DFT results

orthorhombic RbGd<sub>2</sub>CuTe<sub>4</sub> (Cmcm) by DFT-HSE06 → computed energy gap 1.23 eV
Gd3Ag4Cd2 (I4/mmm) by DFT-r2SCAN (remark: the magnetic order is undecided) → site magnetic moment (max.) 7.25 μ_B, μ<sub>0M</sub> 0.00 T, Fermi-level spin polarization magnitude 0.00 %, energy of the lowest non-ferromagnetic order relative to the ferromagnetic state -21 meV per magnetic atom
orthorhombic Ho<sub>2</sub>Cu<sub>2</sub>Sn (Cmmm) by DFT-r2SCAN → mass density 9.21 g/cm3, energy above the convex hull of competing phases 28 meV/atom, N(E<sub>F</sub>) 0.67 per eV per atom
Zn2In2O5 (R3m) by DFT-r2SCAN → optical dielectric constant calculated with r2SCAN 4.44
orthorhombic La<sub>3</sub>Mn<sub>4</sub>Sn<sub>4</sub> (Immm), u: 5.0, double counting: fixed, bands: r2scan, kelvin: 600 by r2SCAN+DMFT at 600 K with U = 5 eV and a fixed double counting → relative DMFT spectral weight of the magnetic ions at the poorer gap edge (taken as 0 for no gap or a gap set by a wide band) 0.00 %
rhombohedral CoNi(02-21) surface (R-3m) by DFT-r2SCAN → surface energy γ 2.51 J m⁻²
Ba2Ir5B4 (Fmmm) by DFT-r2SCAN → bulk modulus B<sub>0</sub> 180 GPa
orthorhombic PdSn by DFT-r2SCAN → E<sub>form</sub> -0.51 eV per atom
hexagonal MnFeAl(10-13) surface (P6<sub>3</sub>/mmc) by DFT-r2SCAN (remark: perhaps lowered by a distortion) → surface energy γ 1.94 J m⁻²
Ti2Co3Pt3 (Pmmm) by DFT-r2SCAN → G 119 GPa, Young's modulus of elasticity 301 GPa
tetragonal Fe<sub>7</sub>Ga (I4/mmm) by DFT-r2SCAN → mean atomic volume 11.9 Å³/atom
bayerite alumina trihydrate (P2<sub>1</sub>/c) by r2SCAN+rVV10 → G 27 GPa, Young's modulus of elasticity 71 GPa